Calculated properties

formula, space group, case, functional, remark, result
magnesia, Fm3̄m, "N_O–Ti_Mg complex, charge -1, spin 1, about C2 symmetry, nucleus: Ti with 1 N at 2.08 Å and 5 O at 2.19 to 2.20 Å, part of the defect and with the most spin", r2SCAN on HSE06 geometries, -, Voronoi atomic spin population ρ 1.638 electrons
"thermal ALD of Cu on Cu(111) from Cu(hfac)2, then O2, then H2", -, "doses: 10 Pa for 2 s then 100 Pa for 10 s then 100 Pa for 10 s, with 5 s purges, hfac: hexafluoroacetylacetonate", a mean-field microkinetic model on optB88-vdW//rev-vdW-DF2 (worse than guessing on published processes), "this model missed its lab check; the precursor already loosens a ligand as it lands; the model has no sink for the precursor's carbon, so any that stays limits growth; saturation is unsure, as dense layers rebuild the surface; self-limited growth", net number of Cu atoms deposited per unit area per cycle at 400 °C 1.8 atoms/nm²
lone Ta atom on a substrate-free pristine 1T-SnS₂ single layer, -, -, r2SCAN+rVV10, this method missed its lab check; a lower state that displaces an atom of the sheet isn't counted, "−ΔE_ads at the most stable site, relative to the free atom 7.06 eV; lowest-energy-site energy with respect to bulk tantalum 1.25 eV"
"SiF₃I(ads) → SiF₃(ads) + I(ads) on clean Si-terminated ZrSi₂(021), axes c < a < b", -, -, harmonic transition-state theory on r2SCAN+rVV10//rev-vdW-DF2, the same calculation in rev-vdW-DF2 missed its lab check on barriers; the saddle is mainly another motion than the bond's breaking, "log10(k_1/s⁻¹), forward step, T = 200 °C 11.2; log10(k_1/s⁻¹), forward step, T = 300 °C 11.3; log10(k_1/s⁻¹), forward step, T = 400 °C 11.4; log10 k_b (s⁻¹ per site, unit coverages) at 300 °C -5.7; log10 of the fraction of gas-phase collisions with the surface that lead to reaction at 300 °C -1.8"
α-cristobalite SiO2(101) with 4.9 single silanols per nm², -, "band of the bend of OH bonded to Hf and Si (one mode per cell) at the reacting site before the step O-HfI3* + NH3 → O-HfI2(NH2)* + HI (earlier: HfI4 binds at O-H and loses I as HI), 1.6 nm² cell", r2SCAN+rVV10, such values missed their lab check in r2SCAN+rVV10, band position (harmonic approximation) 1148 cm-1; harmonic band position after H → D exchange 872 cm-1
monoclinic HfO₂(1̄11) fluorinated to 18.3 F atoms/nm², -, "surface Hf atom (bonded to 5 F and O, and to N of the adsorbate; 0.7 Å below the adsorbate-free surface's top heavy atom) beside intact adsorbed ZrCp(NMe2)3, surface coverage 0.76 nm⁻²", r2SCAN on r2SCAN+rVV10 geometries, "the surface is metastable, as it has a lower form; partly dissociated, with a bond stretched by over 18%; a bond of the surface opens; less sure, as electrons probably drifted into a level that the hole pulls down", "Bader charge on Hf in the core-hole state, including the charge of the hole 2.81 e"
boron nitride, F4̄3m, "Mg_B–Hᵢ complex, charge -1, spin 1/2, about C3v symmetry, nucleus: N with 3 B at 1.50 to 1.51 Å and 1 Mg at 1.85 Å, 2.0 Å from the atom with the most spin, mean of 3 alike", hybrid DFT (HSE06), this charge is never the stable one, ¹⁴N isotropic hyperfine coupling constant 15.0 MHz; axial part b of the ¹⁴N hyperfine interaction (A∥ = a_iso + 2b) 3.00 MHz; ¹⁴N nuclear quadrupole coupling constant -3.35 MHz; EFG asymmetry parameter η 0.04; Voronoi atomic spin population ρ 0.048 electrons; s contribution to the site's PAW-sphere spin magnetisation 0.005 electrons
monoclinic ZrO2, P21/c, "Cl on O's site next to Ta on Zr's site, charge -2, on the O site with 3 Zr at 2.05 to 2.16 Å, atom: Cl with 3 Zr at 2.44 to 3.31 Å, 1 Ta at 2.46 Å and 8 O at 2.66 to 3.13 Å, part of the defect", PBEsol ΔSCF on r2SCAN geometries, "such values missed their lab check, which had only other elements", Cl 2p XPS chemical shift vs. Cl on the O site (q = +1) -0.82 eV
clean Mo(110), -, "C atom (bonded to 2 H and 2 C; one of 2 alike) of intact adsorbed (benzene)(1,3-cyclohexadiene)ruthenium, surface coverage 0.89 nm⁻²", PBEsol ΔSCF on r2SCAN+rVV10 geometries, "not checked against measurements; partly dissociated, with a bond stretched by over 18%", "core-level C 1s binding-energy shift (relative to C bonded to 2 H and 2 C in gaseous Ru(C6H6)(chd), after adding the adsorbate-free surface's work function) -0.12 eV"
Al(CH3) adsorbed on Al/Rh-terminated RhAl(110) precovered with 6.9 Al(CH3) per nm², -, 1.01 nm² cell, rev-vdW-DF2, -, "shortest Al-Rh distance (adsorbate Al, surface Rh) 2.44 Å; shortest adsorbate-surface Al-Al bond length 2.83 Å; intramolecular Al–C bond length of the adsorbed species 1.98 Å; intramolecular C–H bond length of the adsorbed species 1.10 Å"
cubic yttrium(III) oxide, Ia3̄, "Sb_Y, Y site with 6 O ligands, mean bond length 2.28 Å, net spin moment 0 μB when the charge is 0 and 1 μB when it is -1, metastable geometry at charge -1", hybrid DFT (HSE06), one charge is never the lowest (negative U), acceptor ionization energy (0/1-) 4.85 eV; trap depth E_c − E_t (0/1-) 0.81 eV
amorphous InGaZnO_x (In/Ga/Zn molar ratio 2/1/1), -, "O atom (bonded to 3 In and 1 Zn; 3.12 Å from the defect) at interstitial H (charge +1; as a hydroxyl; nearest metals Zn at 2.5 Å, In at 2.6 Å, Zn at 2.7 Å, Ga at 2.9 Å and Zn at 2.9 Å)", DFT (r2SCAN), "not checked against measurements; a learned potential made the glass; includes a lasting rearrangement of the glass; without the cell's charged background, about 0.2 eV higher per unit of positive charge; with the core hole its sign may differ", "O 1s binding energy shift in the initial-state approximation, relative to the O mean in the pristine film 0.15 eV; ΔE_B(O 1s, initial state) with respect to the same site in the defect-free cell 0.16 eV"
fluorine incorporated in place of oxygen in an amorphous In-Zn-O network (In-to-Zn ratio of 1 to 5), -, "E_F at the CBM, chemical potentials referenced to ½F₂ and ½O₂", HSE06 (relaxed in HSE06), a learned potential made the glass; not checked against measurements, "standard deviation of the formation energy over sites, charge state +1 0.43 eV"
crystalline Cu₂O, Pn-3m, etch reaction 1/2 Cu2O(s) + HCl(g) + 2 NH3(g) → CuCl(NH3)2(g) + 0.5 H2O(g), r2SCAN+rVV10, -, net reaction energy per atom removed -0.42 eV
O-vacancy defect near the interface between Al₂SiO₅ and GaN(0001), -, "5.0 Å into the amorphous Al2SiO5 from interface 1, the Ga face, (0001), of GaN against Al2SiO5, total charge 0, reaction: the O vacancy + H2 → 2 H on its cations", r2SCAN+rVV10 + transition-state theory with a kT/h prefactor, one path at one site in one model; may include a change elsewhere in the stack; not checked against measurements, "base-10 logarithm of the zero-point-corrected forward rate in s⁻¹ at 125 °C -8.9; base-10 logarithm of the zero-point-corrected forward rate in s⁻¹ at 400 °C 0.3; log10(k_reverse [s⁻¹]) at 125 °C, incl. ZPE -15.9; log10(k_reverse [s⁻¹]) at 400 °C, incl. ZPE -3.9"
reaction Rh(EtCp)(chd)* → Rh(EtCp)* + chd* on Rh(211) precovered with 7.9 O per nm², -, "1.78 nm² cell, chd: 1,3-cyclohexadiene", RPBE//rev-vdW-DF2, "the layer rearranges into a higher form than its reference, and a lower one may exist; it binds differently on the clean surface", "transition-state destabilization relative to the clean surface, both energies referenced to the gas (positive = less stable) 2.13 eV"
Al2O3 on GaN(0001), -, Al atom (bonded to 5 O at 1.82 to 2.05 Å; 2.2 Å from the defect's centre; 2.1 Å into the amorphous Al2O3 from the interface at the Ga face (0001) of GaN) at an O vacancy (charge 0; 1.1 Å into the amorphous Al2O3 from the interface at the Ga face (0001) of GaN) in a stack, hybrid DFT (HSE06), one small model of the interface; the glass has partly ordered, ground-state intrinsic atomic orbital charge q_IAO of Al 1.26 e
Cl-terminated Si₀.₅Ge₀.₅(100)-(2×1) with one Cl per dimer atom, -, "etch step (*Si)2SiCl2 + HCl(g) → (*Si)SiCl3 + *SiH (HCl breaking the Si-Si back bond; once the site has reacted with 1 Cl2), reacting Si initially bonded to two Cl (2.04, 2.06 Å) and two Si (2.33, 2.33 Å), breaking the 2.33 Å bond, cell area 1.22 nm²", transition-state theory on HSE06-D3(BJ)//r2SCAN+rVV10, r2SCAN+rVV10 missed its lab check on barriers; includes the strain of a crowded layer; one random arrangement of the alloy, "log₁₀[r(1 Torr, 25 °C)/s⁻¹] for reaction from the gas phase (r per free site) -25.5; log₁₀[r(1 Torr, 250 °C)/s⁻¹] for reaction from the gas phase (r per free site) -13.5; log₁₀[r(1 Torr, 600 °C)/s⁻¹] for reaction from the gas phase (r per free site) -7.0; log₁₀ of the surface reaction rate constant k (s⁻¹) from the adsorbed state at 25 °C -19.3; log₁₀ of the surface reaction rate constant k (s⁻¹) from the adsorbed state at 250 °C -6.4"
rutile GeO2, P42/mnm, "Ir on Ge's site, charge 0, spin 1/2, about D2h symmetry, nucleus: O with 3 Ge at 1.88 to 1.91 Å, 3.93 Å from the atom with the most spin, mean of 8 alike", r2SCAN on HSE06 geometries, in a test radical the isotropic part was over 25% off the all-electron value, ¹⁷O isotropic hyperfine coupling constant -1.03 MHz; anisotropic ¹⁷O hyperfine coupling constant b (A∥ = a + 2b) -0.58 MHz
β-trisilicon tetranitride, -, "Ge_Si–P_Si complex, M_tot = 1 μ_B at q = 0, M_tot = 0 μ_B at q = -1, metastable state at q = 0", DFT (r2SCAN), one charge is never the lowest (negative U); it has rearranged away from the named sites, total mass-weighted distortion ΔQ (0/-1) 8.59 amu^½ Å; maximum displacement of any atom between the q = 0 and q = -1 geometries 1.41 Å
shorted FeCAP made of (001)-oriented Pca21 Hf₀.₅Zr₀.₅O₂ and W(110) electrodes, -, "N = 8 cation planes, ordered solid solution, bcc W coherently strained to the film, abrupt single-domain slab, P measured from cubic Fm-3m fluorite, one monolayer of Pt in place of the top electrode's first plane, polarized away from the top interface", LDA on r2SCAN+rVV10 geometries, not checked against measurements; an electrode reconstructed, modification-induced shift of the top electron barrier height relative to the unmodified interface 0.67 eV
amorphous As2Se3, -, "one CO2 molecule, at one cell's bottleneck, centred 2.23 Å from the nearest atom of the undisturbed glass, closest contact C to As 2.92 Å", r2SCAN+rVV10, not checked against measurements; a learned potential made the glass; a lower path may be missing, "permeation barrier (highest point on the lowest-barrier path through the glass, relative to the free gas) 0.93 eV; activation energy for diffusion, from the most stable site to the top of the easiest path through the glass 1.14 eV; zero-point energy correction to the permeation barrier 0.02 eV"
aqueous cleavage of the Si-O bond of Si(OH)2-O in the ring Si(OH)2O(SiH2O) (a cluster model of strained SiO2) by HF2⁻ with NH4⁺, -, "3 more waters included explicitly, 1 mol dm⁻³ etchant with its components already associated, proceeds associatively", PBE0-D3(BJ)/SMD//B3LYP-D4, this method missed its lab check; the change with temperature is unreliable, decadic logarithm of the Eyring–Polanyi rate per bond in s⁻¹ at 80 °C with the pre-formed etchant complex at 1 mol dm⁻³ 7.3
"Pt(CH₃)₂(cod) + Si₂Cl₆ → Pt(SiCl₃)(CH₃)(cod) + SiCl₃CH₃ (silylation, gas phase)", -, "cod: 1,5-cyclooctadiene", r2SCAN-D4//ωB97X-D3(BJ), "not checked against measurements; part of the path wasn't followed, so the barrier may be higher", "TS enthalpy at 298 K relative to separated reactants (singlet pathway, step 2 of 2) -12.7 kJ mol⁻¹"
the gas-phase silylation Sb(N(CH3)2)3 + Si2H6 → Sb(N(CH3)2)2(SiH3) + SiH3N(CH3)2, -, -, r2SCAN-D4//ωB97X-D3(BJ), not checked against measurements, reaction enthalpy ΔH_r (298 K) -39.4 kJ mol⁻¹
w-aluminium nitride, -, "B_Al–Be_Al complex, ground-state structure at each charge state q", hybrid DFT (HSE06), not checked against measurements, "relaxation volume in charge state 0 -11.4 Å³; dE_f/dε for biaxial strain in the (001) plane, tension positive, q = 0 202 meV/%; dE_f/dε for uniaxial stress ∥ [100] (ε > 0 in tension, q = 0, min. over orientations) 35 meV/%; maximum ∂E_form/∂ε over orientations, uniaxial tension along [100] with lateral relaxation, charge state 0 105 meV/%"
tantalum heminitride, P3̄m1, "freestanding 0.71 nm (101̄0) film, 8 atomic layers, symmetric Ta termination, as-cut d_12 = 0.89 Å to the subsurface Ta layer, T = 300 K, I ∥ [0001]", PBEsol + non-self-consistent spin-orbit coupling on rescaled r2SCAN geometries, not checked against measurements; functionals differ widely on its moments, Sharvin conductance per width G_Sh/W at a Fermi-level offset of -0.2 eV 5.64 G₀/nm; Sharvin conductance per width G_Sh/W at a Fermi-level offset of -0.1 eV 6.44 G₀/nm; Sharvin conductance per width G_Sh/W at a Fermi-level offset of +0.1 eV 5.60 G₀/nm; Sharvin conductance per width G_Sh/W at a Fermi-level offset of +0.2 eV 6.20 G₀/nm
fluorine incorporated in place of oxygen in an amorphous Ga-Zn-O network (Ga-to-Zn ratio of 1 to 1), -, "charge -1, as a fluoride ion, with two electrons trapped near it, with F bonded to Zn at 2.03 Å, Zn at 2.09 Å, Ga at 2.13 Å", DFT (r2SCAN), a learned potential made the glass, largest harmonic vibrational wavenumber with only the defect atoms free to move 368 cm-1; q_Bader of that F -0.80 e
"ZrO₂:Sc (Pca2₁, 12.5% cation-site substitution, 3.12% of O sites vacant for charge balance)", -, "(001)-oriented film, ε = -2% (biaxial), one Zr₂₈Sc₄O₆₂ special quasirandom structure, monodomain, x1 along the long cell axis, x3 along P referenced to fluorite", DFT (r2SCAN), not checked against measurements; the polar phase is strongly distorted, elastic modulus C44 65 GPa; elastic modulus C55 58 GPa; elastic modulus C66 97 GPa
LaF₃ (0001), -, "ligand transfer F* + HCOOH → HCOO* + HF, which hands HCOO to a top La atom (originally bonded to 9 F), 1.33 nm² supercell", rev-vdW-DF2//r2SCAN+rVV10, not checked against measurements, "adsorption energy before reaction (negative if bound) -0.87 eV; overall reaction energy, separated reactants to separated products 0.06 eV; reaction energy with products still adsorbed, relative to the separated reactants -0.77 eV; desorption energy of the product molecule 0.83 eV"
amorphous Ga-Zn oxide (Ga:Zn = 1:5), -, "Zn atom (bonded to 4 O; 2.60 Å from the defect) at interstitial H (charge +1; as a hydroxyl; nearest metals Zn at 2.4 Å, Ga at 2.5 Å, Zn at 2.6 Å, Zn at 2.6 Å and Zn at 2.8 Å)", DFT (r2SCAN), "not checked against measurements; a learned potential made the glass; includes a lasting rearrangement of the glass; without the cell's charged background, about 0.2 eV higher per unit of positive charge; with the core hole its sign may differ", "Zn 1s binding energy shift in the initial-state approximation, relative to the Zn mean in the pristine film -0.27 eV; ΔE_B(Zn 1s, initial state) with respect to the same site in the defect-free cell -0.04 eV"
the gas-phase protolysis MoOCl3 + HN(CH3)2 → MoO(N(CH3)2)Cl2 + HCl, -, -, transition-state theory with Eckart tunneling on PBE0-D3(BJ)//ωB97X-D3(BJ), the same calculation in ωB97M-V missed its lab check on rates; the pair may be trapped as a complex, "log10 k at 100 °C (high-pressure limit, k in cm³ molecule⁻¹ s⁻¹) -16.8; log10 k at 200 °C (high-pressure limit, k in cm³ molecule⁻¹ s⁻¹) -16.5; log10 k at 300 °C (high-pressure limit, k in cm³ molecule⁻¹ s⁻¹) -16.2; log10 k at 400 °C (high-pressure limit, k in cm³ molecule⁻¹ s⁻¹) -15.9"